Computed values

[r²SCAN+rVV10] Na2SrTeI2 (Pmmn): electron density-of-states effective mass = 1.62 m_e, hole DOS mass = 1.76 m_e, minimum energy separation to the next conduction band for states near the CBM = 0.00 eV, electron effective mass in the lightest direction = 0.38 m_e, m*e along the heaviest axis = 9.77 m_e, abs(Ec↑ − Ec↓) = 0.00 eV
[DFT-r2SCAN] LaGaSn (P3m1): E_form = -0.8 eV per atom
[DFT-HSE06] Ga2GeSe (I-42d): theoretical Eg (direct) = 1.19 eV, theoretical band-gap energy (incl. SOC) = 1.08 eV
[G0W0 with spin-orbit coupling] CaPbS2 (R-3m): theoretical band gap Eg = 2.3 eV
[r²SCAN+rVV10] YbHg2In (Fm-3m): bulk modulus = 61 GPa
[DFT-r2SCAN] CaLaSiO3N (Pnma), (100) facet: surface formation energy = 1.1 J/m^2
[DFT-r2SCAN] Sr6MgCu22 (Fm-3m), interstitial H atom (H_i): H binding energy (one added atom) = 1.21 eV, volume change on inserting one H atom = -6.1 Å3, net spin moment change of the simulation cell after inserting one hydrogen atom = -0.64 μ_B
[r²SCAN+rVV10] Cs3Ba5Pt4Zn3C12P (P3m1), no spin: volume = 23 Å³ per atom
[r²SCAN+U] Lu7MgW4O24 (P1): E_form = -3.1 eV per atom
[r²SCAN+rVV10] LiCu4Mg10In5Te20 (I-4): modulus of elasticity in shear = 16 GPa, Young's modulus = 42 GPa
[r²SCAN with independent particles and HSE06's gap, at 589 nm] Ti16Ge8O47Te (P1), gap: HSE06, wavelength: 589, thickness: 500: index of refraction at λ = 589 nm (if hν is below the direct bandgap) = 1.78, birefringence at 589 nm (if below the direct band gap) = 0.042
[DFT-r2SCAN] NiAs-type RhBi (P63/mmc): ρ_calc = 12.32 g/cm3, energy above the convex hull of competing phases = -27 meV/atom, cohesive energy Ec = 4.05 eV per atom, DOS(EF) = 0.59 per eV per atom; vs experimental value: density 12.5 g/cm³ (X-ray)